Compound, Space group, System, Functional, Remark, Substitutional energy [eV]
eulytine (bismuth orthosilicate), -, "Mo dopant on a Si site, sublattice concentration 1/6", N12, doubtful: it includes the strain energy of another functional's geometry, 5.22
silver orthosilicate, P4₂/n, "Sb dopant on a Si site, sublattice concentration 1/4", r2SCAN+rVV10, -, 5.85
AlB3P2As2, P3m1, "Se substituting for P (site 1 of 2), 1 in 8", PET-OMat-S (machine-learned potential), -, 1.72
HfIrCoIn, F-43m, "Zn substituting for Co, 1 in 8", PET-OMat-S (machine-learned potential), -, 0.50
TaGe, P2₁3, "Sn dopant on a Ge site, sublattice concentration 1/16", rev-vdW-DF2, doubtful: it includes the strain energy of another functional's geometry, 1.23
MnFe6Ge, P-6m2, "Al substituting for Fe (site 2 of 2), 1 in 18", PBEsol, doubtful, -0.28
ScAg₃Zn₂, P6₃/mmc, "Hf dopant on a Sc site, sublattice concentration 1/6", r²SCAN, -, 0.91
WAl₅, P6₃22, "Bi dopant on an Al site (site 3 of 3), sublattice concentration 1/30", HSE06, -, 3.02
InGa₂AsSb₂, P3m1, "Ge dopant on a Ga site (site 2 of 4), sublattice concentration 1/12", WC, doubtful: it includes the strain energy of another functional's geometry, 0.81
kagome potassium vanadium antimonide, -, "In dopant on a Sb site (3-fold site), sublattice concentration 1/15", r2SCAN+SOC, -, 0.39
chalcopyrite cadmium silicon arsenide, I4̄2d, "Pd dopant on a Cd site, sublattice concentration 1/10", LDA, doubtful: it includes the strain energy of another functional's geometry, 0.57
Cu₂ZnSiS₂Te₂, C2, "Se dopant on a S site, sublattice concentration 1/8", r²SCAN, -, 0.34
Pd₆Cu₂B, Fm3̄m, "Li dopant on a Pd site, sublattice concentration 1/24", r²SCAN, doubtful, -0.37
δ-titanium mononitride, -, "Ni dopant on a Ti site, sublattice concentration 1/16", PET-OMat-S (machine-learned potential), -, 4.67
MgPt₃O₆, Cmmm, "Ca dopant on a Mg site, sublattice concentration 1/6", r2SCAN-L, doubtful: it includes the strain energy of another functional's geometry, -1.04
Ba₂MgPtO₆, Fm3̄m, "Zn dopant on a Mg site, sublattice concentration 1/4", PET-OMat-S (machine-learned potential), -, 3.08